Computed values

Q: What does HSEsol give for Rb2Ag2SeTe (P-6m2)?
A: The calculated width of the largest electronic gap close to E_F is 0.637 eV and the calculated E_LUMO − E_HOMO is 0.637 eV.

Task: estimate the r2SCAN+D4 result for a neutral As interstitial in trigonal arsenic (No. 164) (36-atom cell).
Answer: calculated E_LUMO − E_HOMO 0.000 eV

Q: What does r2SCAN meta-GGA give for a Mn-on-Hf substitution in orthorhombic strontium hafnium oxide (No. 62) (1 in 8) (remark: doubtful)?
A: The substitution energy E_sub is 5.56 eV.

Q: What does r2SCAN+rVV10 give for the (100) monoclinic Al5CoCu4 surface (No. 12) (20.0 Å film)?
A: The vacuum work function is 4.21 eV.

Q: What does r2SCAN+D3(BJ) give for monoclinic ordered ZrI2Br0.5Cl0.5 (No. 6)?
A: The atomic volume is 36.4 Å³ per atom.

Task: estimate the HISS result for the (110) tetragonal AgCa5 surface (No. 123) (8.0 Å film).
Answer: vacuum work function 2.82 eV

Q: What does GGA-PBEsol give for the (010) orthorhombic ordered Cd0.5Zn0.5O surface (No. 36) (12.6 Å film)?
A: The E_vac − E_VBM is 5.52 eV.

Q: What does DFT-LDA give for a neutral S monovacancy (next to 3 Mo) in orthorhombic ordered W0.25Mo0.75STe (No. 25) (24-atom cell, from the pure elements) (remark: doubtful: it includes the strain energy of another functional's geometry)?
A: The defect formation enthalpy ΔH_f is 3.51 eV.

Q: What does HSE06 hybrid DFT give for scheelite-type dysprosium orthovanadate?
A: The net magnetic moment μ is 0.83 Bohr magnetons per atom.

Task: estimate the r2SCAN meta-GGA result for a Fe-on-Mn substitution (site 1 of 2) in orthorhombic Cs2Mn3Se4 (No. 72) (1 in 12) (remark: not the ground state).
Answer: substitution energy E_sub 1.37 eV

Task: estimate the HSE12 result for the (11-20) surface of Zr4SiC2P (P-6m2) (8.4 Å film).
Answer: vacuum work function 2.96 eV

Task: estimate the GGA-PBEsol result for TeSeO4 (C2221).
Answer: relative permittivity ε_r (electronic contribution, averaged over directions) 5.923 and zero-frequency electronic refractive index (directional average) 2.434

Task: estimate the BEEF-vdW result for the (110) surface of MgAu2Bi (P4/mmm) (12.1 Å film).
Answer: vacuum work function 4.38 eV

Task: estimate the HISS result for a 2D sheet of monoclinic FI2KSn (No. 11) (2 layers).
Answer: electron affinity (EA) 2.62 eV

Task: estimate the r2SCAN meta-GGA result for a P-on-Ge substitution in tetragonal ordered Ge0.2Si0.8 (No. 88) (1 in 8).
Answer: lattice parameter a 8.647 Å, c lattice constant 5.462 Å, ⟨d⟩ from the doped site to its 4 NNs 2.350 Å and relative change in mean atomic volume -0.912 %

Q: What does r2SCAN meta-GGA give for the (11-20) rhombohedral Mo4NbTa2Ti surface (No. 166) (11.3 Å film)?
A: The vacuum work function is 4.62 eV.

Q: What does HSE06 hybrid DFT give for monoclinic ordered Sc0.2In0.4Al0.4N (No. 8)?
A: The enthalpy of formation is -0.86 eV per atom.

Q: What does r2SCAN meta-GGA give for La3YPtCu3 (Pmm2)?
A: The B_0 is 59 GPa.

Q: What does r2SCAN meta-GGA give for the (110) surface of Hf2NbGa (P4/mmm) (4.9 Å film)?
A: The average nearest-neighbor distance ⟨d_NN⟩ is 2.785 Å, the film thickness measured between the outermost atomic centers is 2.649 Å and the minimum interatomic distance is 2.744 Å.

Task: estimate the r2SCAN+rVV10 result for the (100) orthorhombic CoNbP surface (No. 62) (12.1 Å film).
Answer: E_surf 3.12 J/m2

Task: estimate the r2SCAN+D3(BJ) result for the (010) monoclinic LaO4Y surface (No. 8) (4.0 Å film).
Answer: calculated lowest direct bandgap 3.746 eV

Task: estimate the rev-vdW-DF2 result for a sheet of GeTe.
Answer: electron affinity (EA) 3.76 eV

Task: estimate the r2SCAN meta-GGA result for monoclinic C2NSe3Zr6 (No. 12).
Answer: lattice parameter a 6.049 Å, unit-cell edge length b 10.47 Å and c lattice constant 6.571 Å

Task: estimate the r2SCAN meta-GGA result for neutral antisite Bi on the Ag sublattice (site 5 of 7) in orthorhombic Ag14AuBi (No. 38) (32-atom cell, from the pure elements).
Answer: defect formation enthalpy ΔH_f 0.43 eV